First-principles data

formula	symmetry	case	method	remark	net magnetic moment [μB per atom]
Co3PtN	Pm-3m	-1% biaxial strain in the (001) plane	HSE06	-	1.23
stannite-type Cu2MnSnSe4	-	(001) in-plane biaxial strain of -1%	PBEsol	-	0.59
ReFePt	P3m1, #156	-	WC	not the ground state	0.45
MnAlF5	Immm, #71	(100) in-plane biaxial strain of +2.4%	DD-r²SCANH	-	0.71